{"formula": "atomic oxygen on the W(110) surface following a 30 L O2 exposure at 600 K", "xc": "kinetic Monte Carlo on BEEF-vdW (Quantum ESPRESSO, lattice side: 18, runs: 4)", "oxygen surface coverage [ML]": 0.79}
{"formula": "atomic oxygen on the Zr(0001) surface following a 3 L O2 exposure at 600 K", "xc": "kinetic Monte Carlo on PET-MAD (a learned potential)", "oxygen surface coverage [ML]": 0.55}
{"formula": "O/Ru(0001) at +2% strain after exposure to 300 L of O2 at 600 K", "xc": "kinetic Monte Carlo on the mean of r2SCAN and BEEF-vdW", "oxygen surface coverage [ML]": 0.80}
{"formula": "O adsorbed on monolayer Rh on Pt(111) after exposure to 3 L of O2 at 350 K", "xc": "kinetic Monte Carlo on PET-MAD (a learned potential)", "oxygen surface coverage [ML]": 0.53}
{"formula": "oxygen on a monolayer of Pt on Ir(111), after 300 L of O2 at 600 K", "xc": "kinetic Monte Carlo on the mean of r2SCAN and BEEF-vdW", "oxygen surface coverage [ML]": 0.00}
{"formula": "atomic oxygen on the Ir(111) surface following a 3 L O2 exposure at 400 K", "xc": "kinetic Monte Carlo on PET-MAD (a learned potential)", "oxygen surface coverage [ML]": 0.51}
{"formula": "oxygen on a monolayer of Pd on Au(111), after 1000 L of O2 at 200 K", "xc": "kinetic Monte Carlo on r2SCAN (our DFT code)", "oxygen surface coverage [ML]": 0.26}
{"formula": "O adsorbed on monolayer Pt on Ru(0001) after exposure to 1000 L of O2 at 250 K", "xc": "kinetic Monte Carlo on r2SCAN (VASP)", "oxygen surface coverage [ML]": 0.00}
{"formula": "atomic oxygen on the Mo(110) surface following a 10 L O2 exposure at 300 K", "xc": "kinetic Monte Carlo on the mean of r2SCAN and BEEF-vdW", "oxygen surface coverage [ML]": 0.65}
{"formula": "atomic oxygen on the Rh(111) surface following a 10 L O2 exposure at 450 K", "xc": "kinetic Monte Carlo on BEEF-vdW (Quantum ESPRESSO)", "oxygen surface coverage [ML]": 0.40}
{"formula": "atomic oxygen on the Co(0001) surface following a 30 L O2 exposure at 400 K", "xc": "kinetic Monte Carlo on the mean of r2SCAN and BEEF-vdW", "remark": "a bulk oxide is more stable", "oxygen surface coverage [ML]": 0.34}
{"formula": "atomic oxygen on the Pd(111) surface following a 1 L O2 exposure at 700 K", "xc": "kinetic Monte Carlo on the mean of r2SCAN and BEEF-vdW", "oxygen surface coverage [ML]": 0.002}
{"formula": "oxygen on Pt(111), after 300 L of O2 at 250 K", "xc": "kinetic Monte Carlo on r2SCAN (VASP)", "oxygen surface coverage [ML]": 0.21}
{"formula": "atomic oxygen on the Nb(110) surface following a 30 L O2 exposure at 400 K", "xc": "kinetic Monte Carlo on the mean of r2SCAN and BEEF-vdW", "remark": "a bulk oxide is more stable", "oxygen surface coverage [ML]": 0.86}
{"formula": "oxygen on Re(0001), after 1000 L of O2 at 250 K", "xc": "kinetic Monte Carlo on the mean of r2SCAN and BEEF-vdW", "remark": "a saddle wasn't confirmed", "oxygen surface coverage [ML]": 0.78}
{"formula": "O adsorbed on monolayer Mo on W(110) after exposure to 30 L of O2 at 400 K", "xc": "kinetic Monte Carlo on the mean of r2SCAN and BEEF-vdW", "oxygen surface coverage [ML]": 0.79}
{"formula": "O adsorbed on monolayer Pd on Ru(0001) after exposure to 1 L of O2 at 450 K", "xc": "kinetic Monte Carlo on r2SCAN (VASP)", "oxygen surface coverage [ML]": 0.00}
{"formula": "atomic oxygen on the Os(0001) surface following a 1000 L O2 exposure at 250 K", "xc": "kinetic Monte Carlo on the mean of r2SCAN and BEEF-vdW", "oxygen surface coverage [ML]": 0.69}
{"formula": "atomic oxygen on the Ag(111) surface following a 300 L O2 exposure at 600 K", "xc": "kinetic Monte Carlo on PET-MAD (a learned potential)", "oxygen surface coverage [ML]": 0.23}
{"formula": "atomic oxygen on the Al(111) surface following a 300 L O2 exposure at 600 K", "xc": "kinetic Monte Carlo on BEEF-vdW (Quantum ESPRESSO)", "oxygen surface coverage [ML]": 1}